{"formula": "structurally rearranged OH-functionalized amorphous SiO2 that has adsorbed 2.8 HCl molecules per square nanometer", "case": "in-plane supercell area: 1.45 nm2", "xc": "HSE06//r²SCAN+rVV10", "remark": "a rebuilt layer, which a real surface needn't reach; one patch of a glass that a learned potential made", "Ev of the slab's upper half relative to E_vac [eV]": -8.71, "lowest unoccupied eigenvalue of the upper half of the slab, aligned to the vacuum level [eV]": -2.04}